First-principles data

| Compound | Symmetry | Case | experiment | Functional | Result |
|---|---|---|---|---|---|
| ZnSnP<sub>2</sub>O<sub>7</sub> | No. 2 | 119Sn nuclear gamma resonance (NGR) spectrum | - | r²SCAN | δ(Sn) relative to CaSnO<sub>3</sub> or SnO<sub>2</sub> 3.76 mm/s; quadrupole splitting (QS) at the Sn site 1.96 mm/s; main component V<sub>zz</sub> of the EFG tensor at Sn -20.7 ×10²¹ V/m²; η of the EFG at Sn 0.95 |
| Zr<sub>3</sub>CoNiPdAl<sub>3</sub> | No. 174 | - | - | r²SCAN | main component V<sub>zz</sub> of the EFG tensor at Pd 17.3 ×10²¹ V/m²; η of the EFG at Pd 0.00; magnitude of e²qQ/h at the Pd site 276 MHz; highest pure quadrupole resonance frequency of palladium 82.7 MHz; main component V<sub>zz</sub> of the EFG tensor at Al 0.94 ×10²¹ V/m²; η of the EFG at Al 0.53 |
| La<sub>2</sub>AlSi | No. 11 | - | - | r²SCAN | free-carrier plasma frequency 2.07 eV; √⟨v_F²⟩ 3.35 ×10⁵ m/s; product of resistivity and mean free path 40.8 ×10⁻¹⁶ Ω m²; ω<sub>p</sub>,min 0.92 eV; ω<sub>p</sub>,max 2.94 eV; ρλ product along the best axis 21.8 ×10⁻¹⁶ Ω m² |
| GdScO<sub>3</sub> | No. 194 | - | GdScO3 (perovskite, Pnma): density 6.638 g/cm³ (from unit-cell volume) | r²SCAN | shear modulus of elasticity 72.0 GPa; elastic modulus 188 GPa; Poisson's ratio σ 0.31; mass per unit volume 5.98 g/cm^3; bulk modulus (K) 161 GPa; universal anisotropy index A^U 0.13 |